Simulation summary

compound, system, functional, remark, result
reaction Ru(PhEt)(chd)* + O* → Ru(PhEt)* + cyclo[CH(O)CH2CH2CHCHCH]* on Ru(0001) precovered with 7.5 O per nm², "1.59 nm² cell, PhEt: ethylbenzene, chd: 1,3-cyclohexadiene", harmonic transition-state theory on r²SCAN+rVV10//rev-vdW-DF2, "the same calculation in rev-vdW-DF2 missed its lab check on clean surfaces' barriers; only an estimate, as no saddle converged; may be too fast, as any rise to the separated fragments isn't counted", "log10 of the site-normalized forward rate constant in s⁻¹ at unit coverages, 200 °C -12.7; log10 of the site-normalized forward rate constant in s⁻¹ at unit coverages, 300 °C -8.1; log10 of the site-normalized forward rate constant in s⁻¹ at unit coverages, 400 °C -4.8"
CH3C(CH2)N* → CH3C(CH)N* + H* on Mo(111), -, harmonic transition-state theory on rev-vdW-DF2, this method missed its lab check on barriers, "log10 of the forward rate constant in s⁻¹ at 200 °C 11.3; log10 of the forward rate constant in s⁻¹ at 300 °C 11.6; log10 of the forward rate constant in s⁻¹ at 400 °C 11.9; common logarithm of the rate constant of the back reaction in s⁻¹ per site, at 300 °C and unit coverages 5.0"